Computed values

Y3ScO6 (space group R-3) was studied in r2SCAN meta-GGA, where its self-trapped hole (STH) level above E_v equals 1.46 eV and its self-trapping energy of the hole polaron equals 0.48 eV.
Na3RhF6 (space group P2_1/c) was studied in HSE06 hybrid DFT, where its calculated E_gap equals 4.70 eV.
LuOCl (space group R-3m) was studied in HSE06 hybrid DFT, where its calculated minimum direct band gap equals 6.30 eV.
Within r2SCAN+rVV10, a (11-20)-oriented surface of BaHgO2 (space group R-3m) is found to have a surface energy γ of 0.53 J/m².